First-principles data

DFT (PBE) run on PtPdSn8 [C222], (100) surface, 6.5 Å film finished: γ_surf = 0.42 J/m²
DFT (PBEsol) run on TaAs2 (tantalum diarsenide) [C2/m], (100) surface plane, 12.3 Å slab (remark: doubtful: it includes the strain energy of another functional's geometry) finished: γ_surf = 1.74 J/m²